First-principles data

Within DFT (PBEsol), RbKMg6Cd2P6 (space group Fmm2) is found to have an energy of mixing from KMg3CdP3 and RbMg3CdP3 in the Pmm2 structure of 0.359 meV/atom.